Compound, Symmetry, Case, Theory, Remark, Result
IrRe3, Pm-3m, -, WC, -, DOS within ~0.2 eV of EF 0.755 states/eV per atom; average band velocity magnitude at EF 5.491 10⁵ m/s
orthorhombic Al₃GaPAs₃, Amm2, "+3% biaxial strain parallel to (001), zero out-of-plane strain", M05-2X, -, calculated smallest direct gap 3.789 eV
monoclinic cesium thallium tantalum oxide CsTl₂TaO₄, Cm, -, HSE06 hybrid DFT, -, average of the 4 shortest interatomic distances from the Cs site 3.080 Å
monoclinic tin germanide Sn₃Ge₅, Cm, -, N12, -, DOS within ~0.2 eV of EF 0.059 states/eV per atom
spinel Ga₂ZnO₄, -, under uniaxial strain of +1.5% in the [110] direction, HSE06 hybrid DFT, -, calculated bandgap 4.31 eV
tetragonal B₄PAsSb₂, I4̄2m, -, SevenNet-l3i5 (machine-learned potential), -, C44 93.08 GPa; Poisson's ratio νH in the Hill approximation 0.270; estimated Vickers hardness (empirical correlation) 11.33 GPa; aggregate compressional wave velocity VP 6.661 km s⁻¹; vt (polycrystal) 3.740 km s⁻¹; Debye temperature from elastic constants 500.4 K
monoclinic Zr₂SSeTe₂, Pm, -, r²SCAN+D3(BJ), without LO-TO splitting, maximum zone-center phonon frequency (no LO-TO splitting) 288 cm⁻¹
cubic Mo-Pd compound Mo₃Pd, Pm3̄n, -, PET-OMat-S (machine-learned potential), -, Hill shear modulus 67.79 GPa; E_VRH 185.3 GPa; C11 382.0 GPa; C12 157.2 GPa; C44 47.71 GPa; Poisson's ratio νH in the Hill approximation 0.367